{"compound": "a-MoO₃ with 4.1 OH/nm² (Mo native oxide model)", "system": "reaction [C4H9O3P]H* + MoCl5 → [C4H9O3P]MoCl4* + HCl at a full inhibitor layer of butylphosphonic acid (bound by BuPO3H2 + OH* → PC4H10O3* + H2O; 3.4 per nm²), less one molecule per cell,, in-plane cell area 1.46 nm²", "method": "r2SCAN+rVV10", "remark": "not checked against measurements; a chelated product may be lower; one patch of a glass that a learned potential made; the reference layer relaxed to a lower form", "E(separated products) − E(separated reactants) [eV]": 0.39}
{"compound": "clean W(110) surface", "system": "reaction CH3S* + H2 → MeSH + H* at a full inhibitor layer of methanethiol (bound by MeSH → CH3S* + ½ H2; 8.1 per nm²), in-plane cell area 1.48 nm²", "method": "rev-vdW-DF2//r2SCAN+rVV10", "remark": "r2SCAN+rVV10 missed its lab check on layers' densities and losses", "ΔE_rxn (separated reactants → adsorbed products) [eV]": 0.69, "E(separated products) − E(separated reactants) [eV]": 0.73, "energy of desorption of the volatile product [eV]": 0.04}